Calculated properties

NaLiAg2In4S8 [C2] (+3% biaxial strain in the (001) plane) was studied in DFT-PBEsol, where its unit-cell parameter a equals 8.561 angstrom, its unit-cell parameter b equals 11.51 angstrom, its c-axis length equals 8.076 angstrom, its ρ_calc equals 4.013 g/cc, its average distance from each atom to its closest neighbor equals 2.501 angstrom and its smallest first-neighbour distance of indium equals 2.468 angstrom.
Within HSE03, a 2D sheet of Ga2Te2ClI (remark: doubtful) is found to have an ionisation energy of 6.5 eV.
In3GaP2As2 [Cm] was studied in DFT-r2SCAN, where its smallest first-neighbour distance of indium equals 2.549 angstrom and its distance from In to its farthest first-shell neighbor equals 2.644 angstrom.
Within DFT-HSE06, a 2D sheet of AlPN2 is found to have a theoretical electronic band gap of 2.7 eV.